Calculated properties

Crystal	Symmetry	Method	Result
orthorhombic CaLa2PdPt2Sn3	Amm2, No. 38	r2SCAN	imaginary dielectric function ε2 (interband only) at 3 eV 12; imaginary dielectric function ε2 (interband only) at 5 eV 7.7
orthorhombic Mg3Pd2Y	Immm, No. 71	r2SCAN	formation enthalpy -0.54 eV per atom
monoclinic C7H7NO6Zn	C2/c, No. 15	r2SCAN+rVV10	number of electrons in occupied 2p states per C atom 2.5; occupied C 2p band centre relative to the VBM -5.12 eV; number of electrons in occupied 2p states per O atom 4.9; occupied O 2p band centre relative to the VBM -3.17 eV
Ta5Zn	P4/mmm	r2SCAN	EFG tensor eigenvalue Vzz for Zn -0.55 ×10²¹ V/m²; asymmetry parameter of the electric field gradient at Zn 0.00; absolute value of the nuclear quadrupole coupling constant of zinc 1.64 MHz; Zn NQR frequency ν_NQR (highest line) 0.491 MHz